DFT results

Cu2CdSiSeS3 in Cm by r²SCAN+rVV10 => ρ_calc 4.69 g/cc, signed distance to the hull of all other phases (positive above) 12 meV atom⁻¹, cohesive energy (E_coh) 3.87 eV/atom
K2NaGaH2F4 in I4/mmm by r²SCAN+rVV10 => ρ_calc 3.10 g/cc, signed distance to the hull of all other phases (positive above) 40 meV atom⁻¹, cohesive energy (E_coh) 3.62 eV/atom
YCBr in C2/m by r²SCAN+D4 => ρ_calc 4.59 g/cc, signed distance to the hull of all other phases (positive above) -6 meV atom⁻¹, total DOS at the Fermi energy 0.25 per eV per atom
RuAsP3 in Pc by r²SCAN+rVV10 => ρ_calc 5.52 g/cc, signed distance to the hull of all other phases (positive above) 61 meV atom⁻¹, cohesive energy (E_coh) 4.51 eV/atom
CdP2 in Pna2_1 by r²SCAN+rVV10 => ρ_calc 4.18 g/cc, signed distance to the hull of all other phases (positive above) -29 meV atom⁻¹, cohesive energy (E_coh) 2.98 eV/atom; vs experiment: density 4.18 g/cm³ (α, single crystal, X-ray)
Cu2ZnGe5P8 in P1 by r²SCAN+rVV10 => ρ_calc 4.36 g/cc, cohesive energy (E_coh) 3.84 eV/atom
InGeSe3 in P-31m by r²SCAN+rVV10 => ρ_calc 5.50 g/cc, signed distance to the hull of all other phases (positive above) -41 meV atom⁻¹, cohesive energy (E_coh) 3.48 eV/atom
CsGaP2 in Cmme by r2SCAN => ρ_calc 3.93 g/cc, signed distance to the hull of all other phases (positive above) 61 meV atom⁻¹, cohesive energy (E_coh) 3.09 eV/atom
Li17Mg5Pd7Ge7Te4 in R3m by r²SCAN+rVV10 => ρ_calc 5.06 g/cc, signed distance to the hull of all other phases (positive above) 36 meV atom⁻¹, cohesive energy (E_coh) 3.35 eV/atom, total DOS at the Fermi energy 0.21 per eV per atom
Li4Bi3 in Pmmm by vdW-DF3-opt2 => ρ_calc 6.93 g/cc, signed distance to the hull of all other phases (positive above) 18 meV atom⁻¹, total DOS at the Fermi energy 0.26 per eV per atom
Li2VO2F in P-3m1 by r²SCAN+U => ρ_calc 3.70 g/cc, signed distance to the hull of all other phases (positive above) 4 meV atom⁻¹
SiB4O8 in C2 by r2SCAN => ρ_calc 2.81 g/cc, signed distance to the hull of all other phases (positive above) 54 meV atom⁻¹, cohesive energy (E_coh) 6.61 eV/atom
CsRbAgIn3Te6 in C2/c by r2SCAN => ρ_calc 4.94 g/cc, signed distance to the hull of all other phases (positive above) 1 meV atom⁻¹, cohesive energy (E_coh) 2.83 eV/atom
Na7Ca2Pd in Cmcm by r2SCAN => ρ_calc 1.64 g/cc, signed distance to the hull of all other phases (positive above) 25 meV atom⁻¹, cohesive energy (E_coh) 1.72 eV/atom, total DOS at the Fermi energy 0.49 per eV per atom
Pm3S4 in I-43d by r²SCAN+rVV10 => ρ_calc 6.11 g/cc, signed distance to the hull of all other phases (positive above) 34 meV atom⁻¹, total DOS at the Fermi energy 0.65 per eV per atom
Mg2Al2B6O in R-3m by r2SCAN => ρ_calc 3.13 g/cc, signed distance to the hull of all other phases (positive above) 51 meV atom⁻¹, cohesive energy (E_coh) 5.22 eV/atom, total DOS at the Fermi energy 0.05 per eV per atom
Sc2C3 in I-43d by r2SCAN => ρ_calc 3.69 g/cc, signed distance to the hull of all other phases (positive above) 129 meV atom⁻¹, cohesive energy (E_coh) 6.57 eV/atom, total DOS at the Fermi energy 0.20 per eV per atom
K3In3Si20 in Pm-3n by r2SCAN => ρ_calc 2.88 g/cc, signed distance to the hull of all other phases (positive above) 21 meV atom⁻¹, cohesive energy (E_coh) 4.01 eV/atom
MgZnNiO3 in P3m1 by r2SCAN => ρ_calc 5.81 g/cc, signed distance to the hull of all other phases (positive above) 53 meV atom⁻¹, cohesive energy (E_coh) 4.61 eV/atom
PrAuO2 in R-3m by r²SCAN+rVV10 => ρ_calc 8.18 g/cc, signed distance to the hull of all other phases (positive above) 121 meV atom⁻¹
BaW6Br3Cl11 in P2_1 by r2SCAN => ρ_calc 4.75 g/cc, signed distance to the hull of all other phases (positive above) 13 meV atom⁻¹, cohesive energy (E_coh) 4.38 eV/atom
BaPtAl in P6_3/mmc by vdW-DF3-opt2 => ρ_calc 7.43 g/cc, total DOS at the Fermi energy 0.812 per eV per atom
CsCdSb in P6_3/mmc by r²SCAN+rVV10 => ρ_calc 5.12 g/cc, cohesive energy (E_coh) 2.15 eV/atom
monoclinic PrNbO4 by HSE06 => ρ_calc 6.04 g/cc, signed distance to the hull of all other phases (positive above) -93 meV atom⁻¹